free-standing (100) slab of polar orthorhombic (Pca21) Hf₀.₅Zr₀.₅O₂ with 4 cation layers, polar axis: c, ordering: alternate Hf/Zr planes, surface substitution: O → 2 F, count on each face: 2 per 26 Å² cell; r2SCAN+rVV10 (remark: not checked against measurements); surface energy per unit area (mean of both faces, relative to the crystal and free HF and H2O at 0 K): -1.1 J/m²; ΔE vs. bulk m-phase (P21/c) and free HF and H₂O at 0 K: -395.5 meV per cation; E_rel of the parent crystal (reference: bulk monoclinic P21/c): 38.7 meV per cation; surface reaction energy for HF on the bare film, per O swapped for 2 F with H₂O eliminated (negative if downhill): -2.323 eV; difference in vacuum energy level, positively poled face minus negatively poled face: -0.03 eV; change in ionization potential relative to the bare film (from the bulk VBM, averaged over both surfaces): 1.62 eV
a free-standing (-201) film of 6 cation layers cut from β (C2/m) Ga2O3, indexed on a 12.2 × 3.0 × 5.8 Å cell, 2×1 cell, with 4 HF taken up on each face per 45 Å² cell; PBEsol on r2SCAN+rVV10 geometries (remark: not checked against measurements); surface energy per unit area (mean of both faces, relative to the crystal and free HF at 0 K): -0.9 J/m²; energy relative to the bulk β (C2/m) phase and free HF at 0 K: -199.7 meV per cation; ΔE per adsorbed HF with respect to the clean film (negative when adsorption is favored): -1.239 eV
free-standing ZrO₂ slab (parent phase: monoclinic P21/c, orientation: (111), cation layers: 5), clean film held at -3% biaxial lattice strain; LDA on r2SCAN+rVV10 geometries (remark: not checked against measurements); surface energy per unit area (mean of both faces, relative to the equally strained crystal): 1.4 J/m²; ΔE vs. unstrained bulk m-phase (P21/c): 442.5 meV per cation; E_rel of the parent bulk at equal strain (ref. unstrained bulk m-phase, P21/c): 28.4 meV per cation; absolute vacuum-level difference between the two surfaces: 0.00 eV
intermetallic PdAl (110) [No. 198], outer planes as cut: Pd/Pd/AlPd/Al at depths of 0.0/0.3/1.0/1.7 Å; RPBE//rev-vdW-DF2 (remark: not checked against measurements); surface energy per unit area (at mid-range chemical potentials): 1.6 J/m²
VSi2 [P6222], (10-12) surface, outer planes as cut: Si/Si2/Si/Si at depths of 0.0/0.4/0.9/1.2 Å; optB88-vdW//rev-vdW-DF2 (remark: not checked against measurements); surface energy per unit area (at mid-range chemical potentials): 2.1 J/m²
a free-standing (101) film of 5 cation layers cut from tetragonal (P42/nmc) HfO2, indexed on a 3.6 × 3.6 × 5.2 Å cell, at -3% biaxial strain, bare; LDA on r2SCAN+rVV10 geometries (remark: not checked against measurements); surface energy per unit area (mean of both faces, relative to the equally strained crystal): 1.2 J/m²; ΔE vs. unstrained bulk m-phase (P21/c): 457.0 meV per cation; E_rel of the parent bulk at equal strain (ref. unstrained bulk m-phase, P21/c): 143.0 meV per cation; absolute vacuum-level difference between the two surfaces: 0.00 eV
HfSi (hafnium silicide) [No. 62], (101)-oriented surface, outer planes as cut: Hf/Hf/HfSi/Si at depths of 0.0/0.4/1.5/1.9 Å, axes: 6.9 × 3.8 × 5.2 Å; rev-vdW-DF2 (remark: not checked against measurements); surface energy per unit area (at mid-range chemical potentials): 2.9 J/m²; surface energy per unit area (Si-poor limit): 2.7 J/m²; surface energy per unit area (Si-rich limit): 3.1 J/m²
Rh₂Si (rhodium silicide) [No. 62], (101)-oriented surface, outer planes as cut: Rh/Si/Si/Rh at depths of 0.0/0.2/1.3/1.5 Å, axes: 5.5 × 3.9 × 7.4 Å; r2SCAN+rVV10//rev-vdW-DF2 (remark: not checked against measurements); surface energy per unit area (at mid-range chemical potentials): 2.8 J/m²
freestanding (101)-oriented rutile SnO₂ (P42/mnm) film 6 cation layers thick, after adsorption of 1 HCl per 27 Å² on each of the two surfaces; PBEsol on r2SCAN+rVV10 geometries (remark: not checked against measurements); surface energy per unit area (mean of both faces, relative to the crystal and free HCl at 0 K): 0.4 J/m²; energy relative to bulk rutile (P42/mnm) and isolated HCl at 0 K: 110.3 meV per cation; ΔE per adsorbed HCl with respect to the clean film (negative when adsorption is favored): -1.980 eV
intermetallic NbAl₃ (103) [No. 139], outer planes as cut: Al/Al/Nb/Al at depths of 0.0/0.6/1.2/1.7 Å, axes: 3.8 × 3.8 × 8.6 Å; rev-vdW-DF2 (remark: not checked against measurements); surface energy per unit area (at mid-range chemical potentials): 2.1 J/m²; surface energy per unit area (Al-poor limit): 2.2 J/m²; surface energy per unit area (Al-rich limit): 2.1 J/m²
intermetallic RuAl (201) [No. 221], unreconstructed, vicinal to Al-ended (100), lowest-energy edge termination in PBEsol at midway chemical potentials, whose least coordinated atom is Al with 6 neighbours, with 0.5 more Al atoms per period than the crystal and its terraces would have; LDA on rescaled PBEsol geometries (remark: not checked against measurements); surface energy per unit area (chemical potentials midway between the pure elements' limits): 2.0 J/m²
Ni2Al3 [P-3m1], (11-21) surface, outer planes as cut: Ni/Al/Al/Ni at depths of 0.0/0.4/0.9/1.3 Å, axes: 4.0 × 4.0 × 4.9 Å; rev-vdW-DF2 (remark: not checked against measurements); surface energy per unit area (at mid-range chemical potentials): 2.3 J/m²; surface energy per unit area (Al-poor limit): 2.2 J/m²; surface energy per unit area (Al-rich limit): 2.3 J/m²
intermetallic Mo₃Al (110) [No. 223], outer planes as cut: Al2/Mo2/Mo2/Mo2 at depths of 0.0/0.9/1.8/2.6 Å; RPBE//rev-vdW-DF2 (remark: not checked against measurements); surface energy per unit area (at mid-range chemical potentials): 2.2 J/m²
substrate-free cubic CeO₂ film (Fm-3m fluorite phase, (100) orientation, 6 cation layers), pristine surface; HSE06 on r2SCAN+rVV10 geometries (remark: not checked against measurements); surface energy per unit area (mean of both faces): 1.5 J/m²; energy relative to the bulk cubic (fluorite, Fm-3m) phase: 469.5 meV per cation; absolute vacuum-level difference between the two surfaces: 0.00 eV
free-standing wurtzite (P6_3mc) ZnO(101̄0) slab with 6 cation layers, double-sided adsorption, 2 H₂O per side per (2×1) cell of 34 Å²; LDA on r2SCAN+rVV10 geometries (remark: the same calculation in r2SCAN+rVV10 missed its lab check); surface energy per unit area (mean of both faces, relative to the crystal and free H2O at 0 K): -0.5 J/m²; ΔE per adsorbed H₂O with respect to the clean film (negative when adsorption is favored): -1.697 eV
Mo [No. 229], (6 5 1̄)-oriented surface, non-reconstructed, misoriented from the (110) plane; PBEsol (remark: not checked against measurements); surface energy per unit area: 3.3 J/m²
CoSi₂ (cobalt silicide) [No. 225], (210)-oriented surface, outer planes as cut: Co/Si2/Co/Si2 at depths of 0.0/0.6/1.2/1.8 Å; r2SCAN+rVV10//rev-vdW-DF2 (remark: not checked against measurements); surface energy per unit area (at mid-range chemical potentials): 2.8 J/m²
IrSi [Pnma], (201) surface, outer planes as cut: Ir/IrSi/IrSi/Ir at depths of 0.0/0.2/1.2/1.5 Å, axes: 5.6 × 3.3 × 6.3 Å; r2SCAN+rVV10//rev-vdW-DF2 (remark: not checked against measurements); surface energy per unit area (at mid-range chemical potentials): 3.2 J/m²
RhSi (rhodium silicide) [No. 62], (201)-oriented surface, outer planes as cut: Rh/Rh/Si/Si at depths of 0.0/0.2/0.3/1.2 Å, axes: 5.6 × 3.1 × 6.4 Å; optB88-vdW//rev-vdW-DF2 (remark: not checked against measurements); surface energy per unit area (at mid-range chemical potentials): 2.5 J/m²
freestanding (100)-oriented rutile TiO₂ (P42/mnm) film 6 cation layers thick, 2×2 cell, with 3 × (O replaced by 2 F) on each face per 54 Å² cell; PBEsol on r2SCAN+rVV10 geometries (remark: not checked against measurements); surface energy per unit area (mean of both faces, relative to the crystal and free HF and H2O at 0 K): -0.4 J/m²; surface reaction energy for HF on the bare film, per O swapped for 2 F with H₂O eliminated (negative if downhill): -1.341 eV; absolute vacuum-level difference between the two surfaces: 0.01 eV
unsupported ultrathin film of alpha-phase Al₂O₃ (corundum, R3̄c) consisting of 12 cation layers parallel to (101̄0), indexing cell 4.8 Å × 4.8 Å × 13.0 Å, HF uptake of 3 per 62 Å² per side; PBEsol on r2SCAN+rVV10 geometries (remark: not checked against measurements); surface energy per unit area (mean of both faces, relative to the crystal and free HF at 0 K): 0.5 J/m²; excess energy over the bulk corundum-type α phase (space group R3̄c) and isolated HF at 0 K: 75.6 meV per cation; ΔE per adsorbed HF with respect to the clean film (negative when adsorption is favored): -2.336 eV
NiSi₂ (nickel silicide), (113)-oriented surface, fluorite structure, unreconstructed, terrace ending in a whole Si-Ni-Si layer, vicinal to (111), lowest-energy edge termination in PBEsol at midway chemical potentials, whose least coordinated atom is Si with 5 neighbours, stoichiometric; PBEsol (remark: not checked against measurements); surface energy per unit area: 1.5 J/m²
a free-standing (110) film of 10 cation layers cut from rock salt (Fm-3m) MgO, 2×2 cell, with 1 NH3 taken up on each face per 50 Å² cell; r2SCAN+rVV10 (remark: not checked against measurements); surface energy per unit area (mean of both faces, relative to the crystal and free NH3 at 0 K): 2.1 J/m²; energy relative to the bulk rock salt (Fm-3m) phase and free NH3 at 0 K: 317.8 meV per cation
Ni₂Si (nickel silicide) [No. 62], (111)-oriented surface, outer planes as cut: Ni/Ni/Ni/Ni at depths of 0.0/0.2/0.3/0.5 Å, axes: 5.0 × 3.7 × 7.0 Å; RPBE//rev-vdW-DF2 (remark: not checked against measurements); surface energy per unit area (at mid-range chemical potentials): 2.0 J/m²